First-principles data

* rhombohedral AgCuBr<sub>2</sub> (R-3m): DFT-PBEsol density ρ 6.732 g/cc, average nearest-neighbor distance 2.687 Å, lattice parameter a 3.803 Å, c-axis lattice parameter 19.57 Å, mean distance between the bromine site and the 6 closest atoms 2.739 Å
* trigonal InScB<sub>4</sub>N<sub>6</sub> (P3m1): DFT-PBEsol density ρ 4.684 g/cc, average nearest-neighbor distance 1.629 Å, lattice parameter a 2.830 Å, c-axis lattice parameter 14.67 Å, mean distance between the boron site and the 4 closest atoms 1.666 Å
* monoclinic Ni<sub>5</sub>S<sub>8</sub> (C2/m): DFT-PBE density ρ 4.522 g/cc, average nearest-neighbor distance 2.266 Å, lattice parameter a 10.12 Å, b-axis length 6.779 Å, c-axis lattice parameter 7.669 Å, conventional unit-cell parameter β 129.9 deg
* monoclinic LiSbZr<sub>2</sub>O<sub>6</sub> (C2/m): DFT-PBEsol density ρ 4.176 g/cc, average nearest-neighbor distance 2.006 Å, lattice parameter a 19.47 Å, b-axis length 3.440 Å, c-axis lattice parameter 12.78 Å, conventional unit-cell parameter β 130.8 deg
* MgZnIr4O8 (F-43m): DFT-PBEsol density ρ 10.20 g/cc, average nearest-neighbor distance 2.046 Å
* hexagonal zinc(II) selenide: DFT-PBE density ρ 5.066 g/cc, average nearest-neighbor distance 2.485 Å, lattice parameter a 4.052 Å, c-axis lattice parameter 6.655 Å, mean distance between the selenium site and the 4 closest atoms 2.486 Å [experimental value: density 5.266 g/cm³ (wurtzite), a = 3.996, c = 6.55 Å (wurtzite)]
* orthorhombic Cu<sub>2</sub>Ga<sub>2</sub>HfSnO<sub>8</sub> (Imm2): DFT-r2SCAN density ρ 7.088 g/cc, average nearest-neighbor distance 2.004 Å, lattice parameter a 5.953 Å, b-axis length 6.054 Å, c-axis lattice parameter 8.993 Å, mean distance between the gallium site and the 6 closest atoms 2.020 Å
* monoclinic Cd<sub>2</sub>Si<sub>2</sub>As<sub>3</sub>Cl<sub>3</sub> (Cm): rev-vdW-DF2 density ρ 4.548 g/cc, average nearest-neighbor distance 2.536 Å, lattice parameter a 18.87 Å, b-axis length 3.645 Å, c-axis lattice parameter 6.574 Å, conventional unit-cell parameter β 98.67 deg
* cubic BaCoWSnO<sub>6</sub> (F-43m): DFT-PBEsol density ρ 7.832 g/cc, average nearest-neighbor distance 2.121 Å, lattice parameter a 7.960 Å, mean distance between the cobalt site and the 6 closest atoms 2.047 Å
* rhombohedral LiNbCl<sub>6</sub> (lithium hexachloroniobate) (R-3): DFT-PBEsol density ρ 2.786 g/cc, average nearest-neighbor distance 2.380 Å, lattice parameter a 6.201 Å, c-axis lattice parameter 16.78 Å, mean distance between the chlorine site and the 2 closest atoms 2.456 Å
* cubic AgNbO<sub>3</sub> (silver niobium oxide) (Pm-3m): DFT-PBEsol density ρ 6.740 g/cc, average nearest-neighbor distance 2.135 Å, lattice parameter a 3.943 Å, shortest interatomic distance involving Ag 2.788 Å [experimental value: a = 3.96 Å (cubic Pm-3m, 903 K); AgNbO3 (phase not stated): density 6.8 g/cm³ (theoretical (X-ray) density)]
* BeTiN2 (P-6m2): PBE+D3(BJ) density ρ 3.192 g/cc, lattice parameter a 3.133 Å, c-axis lattice parameter 5.197 Å, mean distance between the titanium site and the 3 closest atoms 1.809 Å
* trigonal Ge<sub>2</sub>SbBiO<sub>5</sub> (P3m1): rev-vdW-DF2 density ρ 6.598 g/cc, average nearest-neighbor distance 2.147 Å, lattice parameter a 3.354 Å, c-axis lattice parameter 14.37 Å, mean distance between the bismuth site and the 3 closest atoms 2.595 Å
* pyrite-type palladium diantimonide, uniaxial strain ∥ [110]: -1%: DFT-PBEsol density ρ 8.637 g/cc, average nearest-neighbor distance 2.667 Å, shortest Pd nearest-neighbour distance 2.662 Å, distance from Pd to its farthest first-shell neighbor 2.680 Å, mean transverse normal strain 0.381 % [experimental value: unstrained PdSb2 (pyrite, Pa-3): density 8.625 g/cm³ (298 K)]
* cubic IrSb<sub>3</sub> (iridium triantimonide) (Im-3): DFT-r2SCAN density ρ 9.127 g/cc, average nearest-neighbor distance 2.635 Å, lattice parameter a 9.327 Å, mean distance between the iridium site and the 6 closest atoms 2.635 Å [experimental value: density 9.35 g/cm³ (skutterudite, 298 K, X-ray density), a = 9.253 Å (skutterudite, 298 K)]
* Pb3C2Ge (I-4m2): DFT-PBE density ρ 8.374 g/cc, average nearest-neighbor distance 2.435 Å, lattice parameter a 3.942 Å, c-axis lattice parameter 18.33 Å, mean first-shell distance ⟨R⟩ for the Pb site 2.371 Å
* monoclinic Al<sub>2</sub>BiBr (Cm): PBE+D3(BJ) density ρ 5.049 g/cc, average nearest-neighbor distance 2.614 Å, lattice parameter a 16.07 Å, b-axis length 4.323 Å, c-axis lattice parameter 10.16 Å, conventional unit-cell parameter β 106.6 deg
* HfMoC2 (R-3m): DFT-PBE density ρ 10.90 g/cc, average nearest-neighbor distance 2.231 Å, lattice parameter a 3.175 Å, c-axis lattice parameter 15.63 Å, mean distance between the hafnium site and the 6 closest atoms 2.285 Å
* ThCr2Si2-type LaCo<sub>2</sub>P<sub>2</sub> (I4/mmm), AFM, alternating (001) planes: DFT-PBEsol density ρ 6.834 g/cc, average nearest-neighbor distance 2.375 Å
* monoclinic TaNSe (P2<sub>1</sub>/c): DFT-r2SCAN density ρ 10.36 g/cc, average nearest-neighbor distance 2.257 Å, lattice parameter a 5.543 Å, b-axis length 5.731 Å, c-axis lattice parameter 5.589 Å, conventional unit-cell parameter β 98.55 deg
* rhombohedral Ga<sub>4</sub>InAs<sub>5</sub> (R3m): DFT-PBE density ρ 5.117 g/cc, average nearest-neighbor distance 2.503 Å, lattice parameter a 4.128 Å, c-axis lattice parameter 50.67 Å, mean distance between the indium site and the 4 closest atoms 2.617 Å
* monoclinic PtCo<sub>7</sub>Ge<sub>7</sub>Si (Cm): DFT-PBEsol density ρ 9.158 g/cc, average nearest-neighbor distance 2.316 Å, lattice parameter a 12.06 Å, b-axis length 6.444 Å, c-axis lattice parameter 5.337 Å, conventional unit-cell parameter β 90.41 deg
* InGaAl2N4 (Aem2): DFT-PBEsol density ρ 5.180 g/cc, average nearest-neighbor distance 1.929 Å, lattice parameter a 6.470 Å, b-axis length 6.414 Å, c-axis lattice parameter 9.100 Å
* CsCl-type ruthenium monosilicide, at 4.5 gigapascals: DFT-PBE density ρ 8.619 g/cc, average nearest-neighbor distance 2.528 Å, shortest interatomic distance involving Ru 2.528 Å [experimental value: RuSi (β, B2, Pm-3m) at ambient pressure: density 8.5 g/cm³]